First-principles data

Within r²SCAN, Hf2AuCuSi4 (P-4m2) is found to have a density of electronic states g(E) within roughly 0.2 eV on either side of the Fermi level of 0.382 states/eV per atom.
Within r²SCAN+rVV10, Fe2CoNi (P4/mmm) (remark: doubtful) is found to have a degree of spin polarisation around EF of -72.47 %.